Task: estimate the DFT-PBEsol result for the Au(In) defect in cubic Ti3In [Pm-3m] (1 in 8).
Answer: energy of substitution -0.5 eV

Q: What does OFR2 give for the Sc(Zr) defect (site 2 of 3) in rhombohedral Zr2S3 [R-3] (1 in 16) (remark: doubtful: it includes the strain energy of another functional's geometry)?
A: The energy of substitution is -0.7 eV.

Task: estimate the DFT-PBEsol result for the Sn(Sb) defect in trigonal RaCa2Sb2 [P-3m1] (1 in 12).
Answer: energy of substitution 1.9 eV

Q: What does DFT-r2SCAN give for the Se(S) defect (next to 1 Ag, 1 Sc and 2 Sn) in orthorhombic ScAgSnS4 [Imma] (1 in 16)?
A: The energy of substitution is 0.2 eV.

Task: estimate the DFT (LDA) result for the Sb(Se) defect (2-fold site) in orthorhombic Ag2TeSe4 [Pbam] (1 in 16) (remark: doubtful: it includes the strain energy of another functional's geometry).
Answer: energy of substitution -0.2 eV

Task: estimate the DFT-r2SCAN result for the W(Na) defect (site 1 of 2) in MgZn2-type Na2Ba (1 in 24).
Answer: energy of substitution 6.0 eV

Q: What does DFT (LDA) give for the As(Bi) defect in orthorhombic Cs2LiBi [Cmcm] (1 in 8) (remark: doubtful: it includes the strain energy of another functional's geometry)?
A: The energy of substitution is 0.0 eV.

Task: estimate the DFT-HSE06 result for the Sc(Y) defect in trigonal Y3Rh2NiIn3 [P31m] (1 in 9) (remark: doubtful: it includes the strain energy of another functional's geometry).
Answer: energy of substitution 0.2 eV

Task: estimate the DFT-r2SCAN result for the B(N) defect in hexagonal Zr5Ge3N [P6_3/mcm] (1 in 4).
Answer: energy of substitution 2.8 eV

Task: estimate the r2SCAN+D3(BJ)-ATM result for the As(Se) defect in tetragonal Zn3Se2Te [I-4m2] (1 in 10).
Answer: energy of substitution 2.0 eV

Q: What does DFT-r2SCAN give for the Al(Be) defect in tetragonal BeHgS2 [P-4m2] (1 in 8)?
A: The energy of substitution is 0.6 eV.

Task: estimate the DFT-PBEsol result for the Ag(Ni) defect in tetragonal SrCuNiP2 [I-4m2] (1 in 5).
Answer: energy of substitution 1.1 eV

Task: estimate the DFT-PBEsol result for the Au(Ge) defect in beta-MoGe2 [I4/mmm] (1 in 18).
Answer: energy of substitution 1.8 eV

Task: estimate the DFT-HSE06 result for the Zn(Ge) defect (4-fold site) in tetragonal La2AgCu4Ge3 [P-4m2] (1 in 12).
Answer: energy of substitution 0.4 eV

Q: What does r2SCAN+SOC give for the Au(Hg) defect (site 5 of 5) in monoclinic ordered HgSe0.2Te0.8 [Cm] (1 in 15) (remark: doubtful: it includes the strain energy of another functional's geometry)?
A: The energy of substitution is 0.6 eV.

Q: What does DFT-r2SCAN give for the Si(P) defect in a sheet of RhPCl2 (1 in 9)?
A: The energy of substitution is 1.1 eV.

Task: estimate the PET-MAD-S 1.6 (machine-learned potential) result for the Pb(Au) defect in orthorhombic ScAuSnS2Se [Cmcm] (1 in 6).
Answer: energy of substitution 0.4 eV

Q: What does PET-OMAD-S (machine-learned potential) give for the Pt(Mg) defect in chalcopyrite MgGeP2 (1 in 8)?
A: The energy of substitution is 0.8 eV.

Task: estimate the DFT-r2SCAN result for the Zn(Pd) defect (site 2 of 7) in orthorhombic Pt3Pd13 [Amm2] (1 in 26).
Answer: energy of substitution -1.5 eV

Q: What does DFT-r2SCAN give for the Ni(Pt) defect (next to 2 Ag and 10 Pt) in hexagonal Pt13Ag3 [P-6m2] (1 in 26) (remark: doubtful)?
A: The energy of substitution is 0.0 eV.

Task: estimate the PET-OMat-S (machine-learned potential) result for the Si(P) defect (site 2 of 2) in trigonal Al3PSb2 [P3m1] (1 in 8).
Answer: energy of substitution 1.4 eV

Q: What does DFT-PBEsol give for the Zn(Au) defect (site 3 of 4) in trigonal Au4Ga3Sb3 [P3m1] (1 in 12)?
A: The energy of substitution is 0.6 eV.

Q: What does DFT-PBEsol give for the Al(In) defect (4-fold site) in orthorhombic ScIn2S4 [Imma] (1 in 8)?
A: The energy of substitution is -0.9 eV.

Q: What does DFT (LDA) give for the Na(Pb) defect (next to 6 Se) in monoclinic ordered PbSe0.4Te0.6 [C2/m] (1 in 15) (remark: doubtful: it includes the strain energy of another functional's geometry)?
A: The energy of substitution is -0.6 eV.

Task: estimate the HSE06+D3(BJ) result for the Bi(Ta) defect (site 3 of 4) in monoclinic Ta4MoSe10 [Cm] (1 in 12).
Answer: energy of substitution 4.4 eV

Task: estimate the DFT-PBEsol result for the Fe(Ga) defect (site 5 of 5) in monoclinic ScGa5Al2N8 [Cm] (1 in 10).
Answer: energy of substitution 2.2 eV

Task: estimate the r2SCAN+SOC result for the Ta(W) defect in trigonal Nb5WC3 [P3m1] (1 in 4).
Answer: energy of substitution -1.0 eV

Q: What does MACE-MPA-0 (machine-learned potential) give for the Os(Ru) defect in tetragonal V2Ru [I4/mmm] (1 in 9)?
A: The energy of substitution is -0.2 eV.

Q: What does SevenNet-0+D3(BJ) (machine-learned potential) give for the In(Sn) defect (site 2 of 2) in trigonal Zr2Sn3S10 [P-3m1] (1 in 9)?
A: The energy of substitution is 0.3 eV.

Q: What does DFT-PBEsol give for the Cu(Ag) defect in Heusler ScAg2In (1 in 16)?
A: The energy of substitution is 0.2 eV.

Task: estimate the DFT-HSE06 result for the Hg(Au) defect in monoclinic Mg2AuGa2 [C2/m] (1 in 6) (remark: doubtful: it includes the strain energy of another functional's geometry).
Answer: energy of substitution 1.0 eV

Q: What does r2SCAN+rVV10 give for the Fe(Si) defect in tetragonal BeAg2SiTe4 [I-4] (1 in 4)?
A: The energy of substitution is 0.8 eV.